DFT results

r²SCAN+rVV10 predicts that ScZrRuCo (space group F4̄3m) (remark: doubtful: a missing or small moment may come from starting with too little spin, or none) has a formation energy from the elements of -0.49 eV per atom.